PBEsol on HSE06 geometries predicts that an O vacancy (charge 0; 2.0 Å into the amorphous Al2O3 from the interface; nearest its centre are In at 1.3 Å, Al at 1.9 Å and O at 2.8 Å) in a stack of bilayer of a-Al2O3 on top of a-InGaZnO4 (remark: atoms' shifts narrowly missed their lab check; one small model of the interface; includes a wider rearrangement of the stack) has an initial-state Al 2p XPS shift produced by the defect at a single atomic site 3.3 Å from its center of 0.27 eV, an initial-state Ga 2p XPS shift produced by the defect at a single atomic site 3.5 Å from its center of 0.14 eV and an initial-state O 1s XPS shift produced by the defect at a single atomic site 3.9 Å from its center of 0.16 eV.
ωB97X-D3(BJ) gives gaseous Rh(acac)⁺ (doublet, cation of: (acetylacetonato)rhodium) a center–ligand internuclear distance R(Rh–O) of 1.907 Å and a θ(O–Rh–O) of 98 degrees.
LAK on r²SCAN geometries gives InP (F-43m) with Se on 3.12% of the P sites (6.1×10²⁰ cm⁻³) (periodic array of neutral dopants, at the undoped r2SCAN+rVV10 lattice, no spin-orbit coupling) (remark: not checked against measurements) a Fermi level relative to the conduction band minimum in the rigid-band model of the undoped host with the same number of electrons of 0.819 eV and a rigid-band density of states at the Fermi level of the undoped host at the same electron concentration of 5.2e+21 per eV per cm³.
HSE06 gives As on O's site in alpha-NbO2 in I41/a (on the 16f site with 3 Nb neighbours at a mean 2.08 Å) (remark: this charge state isn't settled) a nearest-neighbour As–Nb distance, charge state +1 of 2.42 Å, an As dopant offset from the lattice site at q = +1 of 0.61 Å, a nearest-neighbour As–Nb distance, charge state -1 of 2.48 Å and an As dopant offset from the lattice site at q = -1 of 0.64 Å.